Computed values

We ran r2SCAN+rVV10 on RbCu2TaTe4 [Ama2] and found that its bulk modulus is 23 GPa.